Calculated properties

Crystal	Space group	System	experimental value	Method	Remark	Ionization energy [eV]
anatase-type SnO2	-	(001) facet, 15.6 Å film	SnO2 (P42/mnm): ionisation energy 8.6 eV	HSE06	doubtful: the step to a band edge, which was taken from another method's bands, may not hold here	7.49
LiBeAs	P4/nmm	(100) surface, 5.6 Å film	-	LDA	-	4.47